At the r2SCAN+rVV10 level, Sr<sub>2</sub>SnGeTe<sub>5</sub> [Cmc2<sub>1</sub>, #36] shows an average atomic basin volume of strontium from Bader analysis of 20.7 Å³, an average atomic basin volume of tin from Bader analysis of 24.4 Å³, an average atomic basin volume of germanium from Bader analysis of 20.6 Å³ and an average atomic basin volume of tellurium from Bader analysis of 42.5 Å³.